Crystal; Symmetry; Case; Functional; Result
Lu2ZrO5; -; (001) film, ~11 Å thick, indexed on the ordered crystal's axes; MS1; computed min. direct gap 3.516 eV
Rb2AsOF5(100) surface; I4mm, no. 107; 11.8 Å thick film; GGA-PBEsol; electron affinity 2.97 eV